With hybrid DFT (HSE06), we obtain for the (100) surface of TaCo2Ni (space group I-4m2) (7.2 Å film) a magnetization M of 0.8 μB/atom.